Ra2BiAt [R-3m] was studied in r²SCAN+rVV10 shifted to the HSE06 gap, where its ordinary refractive index at 589 nm equals 2.73 and its refractive index at 589 nm for light polarized along c equals 3.11.
Within r²SCAN shifted to the HSE06 gap+SOC, RbK2NpO5 [Immm] is found to have a refractive index n along [100] at λ = 589 nm of 1.89, a real part of the refractive index for E ∥ b at 589 nm of 1.88 and a refractive index at 589 nm for light polarized along c of 1.89.
Within r²SCAN shifted to the HSE06 gap, Na3LiPb3O8 [R-3m] is found to have an ordinary refractive index at 589 nm of 2.18 and a refractive index at 589 nm for light polarized along c of 2.03.
KIn2PaCl8 [P2/m] was studied in r²SCAN+rVV10 shifted to the HSE06 gap, where its refractive index n at 23° from [100] (λ = 589 nm) equals 1.93, its real part of the refractive index for E ∥ b at 589 nm equals 2.24 and its refractive index (589 nm, 37° from c) equals 2.60.
BiGaAl2Se6 [C2/c] was studied in r²SCAN shifted to the HSE06 gap+SOC, where its refractive index n at 7° from [100] (λ = 589 nm) equals 2.94, its real part of the refractive index for E ∥ b at 589 nm equals 3.01 and its 589 nm index of refraction with vibration direction nearly normal to (001) equals 3.69.
nickel(II) perchlorate [R-3] was studied in r²SCAN+rVV10 shifted to the HSE06 gap, where its ordinary refractive index at 589 nm equals 1.66 and its refractive index at 589 nm for light polarized along c equals 1.68.
CaAl2TeO6 [C2/c] was studied in r²SCAN shifted to the HSE06 gap, where its real part of the refractive index for E ∥ b at 589 nm equals 1.82, its refractive index n at 4° from [100] (λ = 589 nm) equals 1.88 and its 589 nm index of refraction with vibration direction nearly normal to (001) equals 1.93.
Within r²SCAN+rVV10 shifted to the HSE06 gap, C6H4N4O3Zn [P2_1/c] is found to have a refractive index n at 31° from [100] (λ = 589 nm) of 1.68, a real part of the refractive index for E ∥ b at 589 nm of 1.86 and a refractive index (589 nm, 40° from c) of 2.14.
Within r²SCAN shifted to the HSE06 gap+SOC, Na2Pb3HfS6 [C2/m] is found to have a real part of the refractive index for E ∥ b at 589 nm of 3.17, a refractive index n at 9° from [100] (λ = 589 nm) of 3.26 and a 589 nm index of refraction with vibration direction nearly normal to (001) of 3.57.
dilead trioxide [Pmn2_1] was studied in r²SCAN shifted to the HSE06 gap, where its refractive index n along [100] at λ = 589 nm equals 3.78, its real part of the refractive index for E ∥ b at 589 nm equals 2.86 and its refractive index at 589 nm for light polarized along c equals 3.00.
MgFe2(PO4)2 [P1] was studied in r²SCAN+U shifted to the HSE06 gap, where its refractive index n at 44° from [100] (λ = 589 nm) equals 1.71, its refractive index at 589 nm for light polarized at 25° to b equals 1.72 and its refractive index n at 46° from [100] (λ = 589 nm) equals 1.73.
Within r²SCAN+rVV10 shifted to the HSE06 gap, RbLi2ScBr6 [R-3] is found to have an ordinary refractive index at 589 nm of 1.78 and a refractive index at 589 nm for light polarized along c of 1.76.
Within r²SCAN shifted to the HSE06 gap, ABW-type RbAlSiO4 is found to have a refractive index n along [100] at λ = 589 nm of 1.55, a real part of the refractive index for E ∥ b at 589 nm of 1.54 and a refractive index at 589 nm for light polarized along c of 1.54. Experimentally, it has a refractive index of 1.53 (at 589 nm, in the basal plane) and a refractive index of 1.526 (at 589 nm, along c).
C2H7N11 [P-1] was studied in r²SCAN+rVV10 shifted to the HSE06 gap, where its refractive index (589 nm, 27° from c) equals 1.46, its refractive index n at 27° from [100] (λ = 589 nm) equals 1.86 and its refractive index at 589 nm for light polarized at 56° to b equals 1.91.
Within r²SCAN shifted to the HSE06 gap, V3SbO9 [Cc] is found to have an index of refraction at 589 nm for light polarized perpendicular to the ab-plane of 2.14, a real part of the refractive index for E ∥ b at 589 nm of 2.18 and a refractive index n along [100] at λ = 589 nm of 2.27.
RbKPtSe2 [Imm2] was studied in r²SCAN+rVV10 shifted to the HSE06 gap, where its refractive index n along [100] at λ = 589 nm equals 2.95, its real part of the refractive index for E ∥ b at 589 nm equals 2.56 and its refractive index at 589 nm for light polarized along c equals 2.08.
Within r²SCAN shifted to the HSE06 gap, KNaSi2O5 [P2_1/c] is found to have a refractive index n along [100] at λ = 589 nm of 1.55, a real part of the refractive index for E ∥ b at 589 nm of 1.55 and a refractive index at 589 nm for light polarized along c of 1.56.
Within r²SCAN+rVV10 shifted to the HSE06 gap, CsCuPSe3 [P2_1/c] is found to have a refractive index (589 nm, 29° from c) of 2.41, a real part of the refractive index for E ∥ b at 589 nm of 2.52 and a refractive index n at 41° from [100] (λ = 589 nm) of 2.70.
orthorhombic lanthanum hydroxide carbonate [P2_12_12_1] was studied in r²SCAN shifted to the HSE06 gap, where its refractive index n along [100] at λ = 589 nm equals 1.77, its real part of the refractive index for E ∥ b at 589 nm equals 1.71 and its refractive index at 589 nm for light polarized along c equals 1.75.
Within r²SCAN shifted to the HSE06 gap, ordered Hf0.875Ti0.125O2 [P1] is found to have a 589 nm index of refraction with vibration direction nearly normal to (001) of 2.14, a refractive index at 589 nm for light polarized at 39° to b of 2.16 and a refractive index n at 40° from [100] (λ = 589 nm) of 2.21.
BaZnBe2F8 [C2/m] was studied in r²SCAN shifted to the HSE06 gap, where its refractive index n at 589 nm for polarisation normal to (100) equals 1.41, its real part of the refractive index for E ∥ b at 589 nm equals 1.41 and its refractive index at 589 nm for light polarized along c equals 1.43.
Cs3Sr2USe6 [C2/m] was studied in r²SCAN+rVV10 shifted to the HSE06 gap, where its index of refraction at 589 nm for light polarized perpendicular to the ab-plane equals 2.30, its refractive index n at 3° from [100] (λ = 589 nm) equals 2.36 and its real part of the refractive index for E ∥ b at 589 nm equals 2.36.
Within r²SCAN shifted to the HSE06 gap, Ag2PdCl6 [Pnnm] is found to have a refractive index n along [100] at λ = 589 nm of 2.15, a real part of the refractive index for E ∥ b at 589 nm of 2.77 and a refractive index at 589 nm for light polarized along c of 3.33.
Pb2In3PaTe6 [C2/m] was studied in r²SCAN shifted to the HSE06 gap+SOC, where its real part of the refractive index for E ∥ b at 589 nm equals 4.68, its refractive index n at 40° from [100] (λ = 589 nm) equals 4.70 and its refractive index (589 nm, 21° from c) equals 4.88.